Task: estimate the DFT (r2SCAN) result for Al₂Na₂O₁₀Si₃ in #2.
Answer: density 3.32 g/cm³ and cohesive energy 5.96 eV/atom

Task: estimate the r2SCAN+rVV10 result for ordered In₀.₂₅Ga₀.₇₅Se in #156.
Answer: density 5.18 g/cm³, energy above competing phases 19 meV/atom and cohesive energy 3.47 eV/atom

Task: estimate the DFT (r2SCAN) result for BaO₆PbTi₂ in #99.
Answer: calculated band gap 2.0 eV

Q: What does DFT-PBE give for PdScY₂ in #62?
A: The volume is 26 Å³ per atom.

Q: What does DFT (r2SCAN) give for TiPt2Zn in Fm-3m?
A: The net moment is 0.0 μB per atom.

Task: estimate the PBE-D3 result for HF/TFA (240 °C, 5000 Pa) (remark: the pressure is the additive's, beside 1,000 Pa of HF).
Answer: helper's saddle energy on nitride -0.63 eV, helper's share of the nitride's rate 0.89, helper's saddle energy on oxide 0.02 eV, log10 of the nitride's etch rate in nm/min 0.37 and log10 of the selectivity for nitride 4.01

Task: estimate the DFT-PBEsol result for rock-salt americium(II) oxide.
Answer: PBEsol gap of the bands other than f, at the valence in the Hubbard-I limit 0.0 eV

Task: estimate the DFT (r2SCAN) result for zirconium pyrovanadate (ZrV₂O₇) in #205.
Answer: density 2.86 g/cm³, energy above competing phases -37 meV/atom and cohesive energy 6.38 eV/atom
Measurements on it find a density of 3.0223 g/cm³ (cubic, ceramic, 300 K, XRD Rietveld refinement).